DFT results

## Ge1 Pd1 (P213), at 10 GPa
HSE12s results
remark: without LO-TO splitting
ω_max(Γ): 209 cm⁻¹